CH3CH2I* → CH2CH2I* + H* on acac-precovered Rh(111) (1.9 acac/nm²), 1.57 nm² cell, acac: acetylacetonate by r2SCAN+rVV10//rev-vdW-DF2 (remark: not checked against measurements; an adsorbed state may be short-lived; the slab's lower magnetic state isn't used) => reaction energy (each species adsorbed separately) 0.15 eV
elementary step SiHCl3* → SiHCl2* + Cl* on CoSi(100) (Co/Si termination, Si precoverage 13.7 nm⁻²), 1.17 nm² surface supercell by rev-vdW-DF2 (remark: not checked against measurements) => reaction energy (each species adsorbed separately) -1.07 eV
Si(110), with one H on each top Si atom, etch step H(g) → H (on the site's neighbour Si), with the surface's Si-Si parted (the first reaction of H• near the Si-Si chain bond of (*Si)(*SiH)2SiH), 1.25 nm² cell by rev-vdW-DF2//r2SCAN+rVV10 (remark: not checked against measurements) => reaction energy (from the separated reactants to the product) -1.03 eV
fivefold-coordinated site on the α-AlF3 (01-12) surface, ligand transfer F* + SOCl2 → Cl* + SOFCl, which hands Cl to a top Al atom (originally bonded to 5 F), surface unit cell of 1.92 nm² by r2SCAN+rVV10 (remark: not checked against measurements; the ligand ends on another atom) => reaction energy (from the separated reactants to the separated products) 0.30 eV, desorption energy of the gaseous product 0.38 eV
reaction Ir(EtCp)* + O* → Ir* + cyclo[C(CH2CH3)(O)CHCHCHCH]* on Ir(100) by optB88-vdW//rev-vdW-DF2 (remark: this method puts whole depositions too far uphill) => reaction energy (each species adsorbed separately) 0.71 eV
the reaction Ru(C2H5)Cp(CO)2* → Ru(C2H5)(CO)2* + (Cp)* on Ru(10-11) by rev-vdW-DF2 (remark: this method puts whole depositions too far uphill) => reaction energy (each species adsorbed separately) -1.52 eV
hydroxylated m-ZrO2(-111) surface with 4.5 nm⁻² of bridging OH, reaction O-AlMe(OiPr)* + H2O → O-Al(OH)(OiPr)* + CH4 (co-reactant's ligand exchange; following O-H* + AlMe2(OiPr) → O-AlMe(OiPr)* + CH4; the grafted Al is bonded to two O of the surface), 1.33 nm² surface cell by r2SCAN+rVV10 (remark: not checked against measurements) => reaction energy (from the separated reactants to the separated products) -1.63 eV, reaction energy (from the separated reactants to the separated products, at the best site found) -1.70 eV, reaction energy (from the separated reactants to the adsorbed products, before desorption) -1.80 eV, desorption energy of the gaseous product 0.17 eV
the reaction CH3OH* → CH3* + OH* on Mo(321) precovered with 6.3 I per nm², 1.11 nm² cell by rev-vdW-DF2 (remark: not checked against measurements) => reaction energy (each species adsorbed separately) -1.33 eV
reaction MoCp2* → Mo(cyclo[CCHCHCHCH])(Cp)* + H* on Si-terminated hexagonal MoSi2(10-11) by r2SCAN+rVV10//rev-vdW-DF2 (remark: this method puts whole depositions too far uphill; the surface itself rearranges) => reaction energy (each species adsorbed separately) -0.23 eV
the reaction Al(N(CH3)2)3Cl* → Al(N(CH3)2)2Cl* + N(CH3)2* on Al-terminated Ni2Al3(10-11) by optB88-vdW//rev-vdW-DF2 (remark: this method puts whole depositions too far uphill) => reaction energy (each species adsorbed separately) -0.96 eV
reaction Co(iPr-amd)2* → Co(iPr-amd)* + iPr-amd* on Co/Si-terminated CoSi2(110), iPr-amd: N,N'-diisopropylacetamidinate by optB88-vdW//rev-vdW-DF2 (remark: this method puts whole depositions too far uphill) => reaction energy (each species adsorbed separately) -2.94 eV
Hf(NH2)Br4*-to-Hf(HBr)(NH)Br3* step over the Hf/N-terminated HfN(100) facet by r2SCAN+rVV10//rev-vdW-DF2 (remark: this method puts whole depositions too far uphill) => reaction energy (each species adsorbed separately) 1.83 eV
reaction Al(C2H5)(acac)* → Al(acac)* + C2H5* on Al-terminated NiAl(100), acac: acetylacetonate by RPBE//rev-vdW-DF2 (remark: this method puts whole depositions too far uphill) => reaction energy (each species adsorbed separately) 0.49 eV
elementary step *SiBrCl3 → *SiBrCl2 + *Cl on the Si/Ti-terminated (131) facet of TiSi2 (C54 structure, a < b < c) by optB88-vdW//rev-vdW-DF2 (remark: not checked against measurements) => reaction energy (each species adsorbed separately) -2.56 eV
the reaction AlHCl2* → AlHCl* + Cl* on Al-terminated D023-ZrAl3(110) by RPBE//rev-vdW-DF2 (remark: this method puts whole depositions too far uphill) => reaction energy (each species adsorbed separately) 0.04 eV
hydrogenated silicon-rich silicon nitride (SRN, a-SiN:H, H atomic fraction 13%) represented by Si52N56H16, reaction Si-N + HCl → Si-Cl + H-N of one molecule with one Si-N bond, lowest identified by screening such bonds by r2SCAN on r2SCAN+rVV10 geometries (remark: the same calculation in r2SCAN+rVV10 missed its lab check on reaction energies; the glass is a bond-switching model) => reaction energy (from the free gas and the empty glass, negative if favourable) -0.65 eV
amorphous Al3O3N, reaction Al-N + H2 → Al-H + H-N of one molecule with one Al-N bond, mean over 3 typical bonds by PBE0-D3(BJ) on r2SCAN+rVV10 geometries (remark: the same calculation in r2SCAN+rVV10 missed its lab check on reaction energies; a learned potential made the glass; the search is unsure in glasses with a metal; at some sites the attacked bond doesn't fully break) => reaction energy (from the free gas and the empty glass, negative if favourable) 1.71 eV
bare Cu2O(111), reaction ZnEt2 → ZnEt* + Et* (dissociative adsorption), 1.24 nm² surface cell by RPBE//r2SCAN+rVV10 (remark: not checked against measurements; the reference surface relaxed to a lower form) => reaction energy (from the separated reactants to the product) 0.18 eV, reaction energy (from the separated reactants to the product, at the best site found) -0.14 eV
H-terminated Ge(001)-(2×1) except at the reaction site, reaction PH2* + H* → PH* + H2(g) (elimination from an adsorbed fragment; the group's H leaves with the other site's H) at the two atoms of one dimer (Ge-PH2 and Ge-H), surface cell area 2.56 nm² by rev-vdW-DF2//r2SCAN+rVV10 (remark: not checked against measurements; the path's product lies well above the lowest) => reaction energy (to the separated products) 1.88 eV, reaction energy (to the adsorbed products, before desorption) 1.82 eV, desorption energy of the gaseous product 0.05 eV
SiHF2(ads) → SiHF(ads) + F(ads) on Si-terminated Mo5Si3(110) by optB88-vdW//rev-vdW-DF2 (remark: not checked against measurements) => reaction energy (each species adsorbed separately) 0.64 eV
fluorinated silica glass (SiOF) at 7 at.% F (simulated as Si36F8O68), reaction Si-O + HBr → Si-Br + H-O of one molecule with one Si-O bond, representative scissile bond of 1.62 Å, attacked Si center 4-fold coordinated by O, departing O 2-fold by Si with a bond angle of 150° by r2SCAN on r2SCAN+rVV10 geometries (remark: the same calculation in r2SCAN+rVV10 missed its lab check on reaction energies; the glass is a bond-switching model) => reaction energy (from the free gas and the empty glass, negative if favourable) 1.34 eV
fluorinated wurtzite ZnO(10-10) with 11.9 F/nm², ligand transfer F* + CH3COCl → Cl* + CH3COF, which hands Cl to a top Zn atom (originally bonded to 4 F and 1 O), surface unit cell of 1.34 nm² by ωB97M-V//r2SCAN+rVV10 (remark: not checked against measurements; the surface is metastable, as it has a lower form) => reaction energy (from the separated reactants to the separated products) -0.76 eV, reaction energy (from the separated reactants to the adsorbed products, before desorption) -1.16 eV, desorption energy of the gaseous product 0.41 eV
Ta(110) with 3.3 Br per nm² on its terrace, etch step *TaBr2 + *Br → TaBr3(g) (the Ta is an adatom, and takes Br from the terrace), 1.23 nm² cell by rev-vdW-DF2//r2SCAN+rVV10 (remark: not checked against measurements; other bonds change too; the open-shell product is less sure) => reaction energy (to the separated products) 5.58 eV, desorption energy of the gaseous product 4.78 eV, desorption energy of the gaseous product (from its lowest adsorbed form found) 5.32 eV
La2Hf2O7 (amorphous), reaction La-O + H2O → La-OH + H-O of one molecule with one La-O bond, single 2.42 Å bond chosen for low ETS, 6 O around the attacked La, 1 Hf and 2 La around the leaving O, whose other bonds make 104° and 131° with this one by rev-vdW-DF2 on r2SCAN+rVV10 geometries (remark: the same calculation in r2SCAN+rVV10 missed its lab check on reaction energies; a learned potential made the glass; other bonds change too; the search is unsure in glasses with a metal; the attacked bond doesn't fully break; the energy may include a settling of the glass) => reaction energy (from the free gas and the empty glass, negative if favourable) -1.08 eV
SiH3Cl(ads) → SiH2Cl(ads) + H(ads) on Si-terminated NiSi2(111), PF3-precovered at 1.7 nm⁻², 1.15 nm² surface supercell by RPBE//rev-vdW-DF2 (remark: not checked against measurements; an adsorbed state may be short-lived) => reaction energy (each species adsorbed separately) -0.79 eV
WO3 (amorphous), reaction W-O + HBr → W-Br + H-O of one molecule with one W-O bond, at one 1.7 Å bond picked for a low transition state, with the attacked W bonded to 5 O, and the leaving O to 1 W by r2SCAN on r2SCAN+rVV10 geometries (remark: the same calculation in r2SCAN+rVV10 missed its lab check on reaction energies; a learned potential made the glass; other bonds change too; its cells are open ones, with large voids; the search is unsure in glasses with a metal; the attacked bond doesn't fully break) => reaction energy (from the free gas and the empty glass, negative if favourable) -0.86 eV
splitting of adsorbed SiBr2 into adsorbed SiBr and one bromine adatom on the silicon-terminated (210) face of HfSi (axis lengths b < c < a) by r2SCAN+rVV10//rev-vdW-DF2 (remark: not checked against measurements) => reaction energy (each species adsorbed separately) -0.25 eV
surface step AlH(CH3)2(ads) → AlH(CH3)(ads) + CH3(ads) on Al/Rh-terminated RhAl(110) with a preadsorbed PF3 coverage of 3.0 nm⁻², 1.01 nm² surface supercell by optB88-vdW//rev-vdW-DF2 (remark: this method puts whole depositions too far uphill; a bond is so stretched that an adsorbate may be little more than its pieces) => reaction energy (each species adsorbed separately) -0.28 eV
reaction Sc(Me-amd)3* → Sc(CH3NC(CH3)NCH2)(Me-amd)2* + H* on Sc/Si-terminated ScSi(010) (axes c < a < b), Me-amd: N,N'-dimethylacetamidinate by RPBE//rev-vdW-DF2 (remark: this method puts whole depositions too far uphill) => reaction energy (each species adsorbed separately) 0.03 eV
CH2NCH2* → CH2NCH* + H* step on the (001) face of Al/Cu-terminated η2-CuAl, indexed with b < c < a by r2SCAN+rVV10//rev-vdW-DF2 (remark: not checked against measurements) => reaction energy (each species adsorbed separately) 0.57 eV
fluorinated β-phase Ga2O3(010) with 11.6 F per square nanometre, ligand transfer F* + Zn(CH3)2 → CH3* + ZnF(CH3), which hands CH3 to a top Ga atom (originally bonded to 3 F and 2 O), surface unit cell of 1.37 nm² by HSE06-D3(BJ)//r2SCAN+rVV10 (remark: not checked against measurements; the product has a lower form; the surface is metastable, as it has a lower form) => reaction energy (from the separated reactants to the separated products) 0.50 eV, desorption energy of the gaseous product 2.23 eV
ZrI* decomposition to Zr* + I* on Si-terminated ZrSi2(021) (axis convention c < a < b) by optB88-vdW//rev-vdW-DF2 (remark: this method puts whole depositions too far uphill) => reaction energy (each species adsorbed separately) 0.52 eV